Calculated properties

Li incorporated on the Ga sublattice next to Sn incorporated on the Ga sublattice (LiGa–SnGa) in wurtzite GaN (charge 0, spin 1/2, about C1 symmetry, nucleus: Ga with 4 N at 1.92 to 1.95 Å, 1.95 Å from the atom with the most spin) was studied in hybrid DFT (HSE06), where its ⁶⁹Ga quadrupole coupling constant equals 14.7 MHz, its η_EFG equals 0.65, its local spin population from Voronoi analysis equals -0.004 electrons, its s-projected spin magnetization within the atom's PAW sphere equals -0.005 electrons, its site-projected net spin of p character (PAW sphere) equals -0.011 electrons and its atomic d spin population ρd (PAW sphere) equals 0.010 electrons.

Cl incorporated on the O sublattice next to Li incorporated on the Ga sublattice (ClO–LiGa) in β-Ga2O3 (charge 0, spin 1/2, on the Ga site with 4 O at a mean 1.84 Å and the O site with 3 Ga at a mean 1.91 Å, about C1 symmetry, nucleus: Ga with 6 O at 1.92 to 2.08 Å, 2.0 Å from the atom with the most spin) was studied in r2SCAN on HSE06 geometries, where its ⁶⁹Ga quadrupole coupling constant equals 9.18 MHz and its local spin population from Voronoi analysis equals -0.006 electrons.